Ti3B2 in P4/mbm, neutral carbon in an interstitial position, 30-atom cell; GAM; density of states within about 0.4 eV of the Fermi level: 0.810 states/eV per atom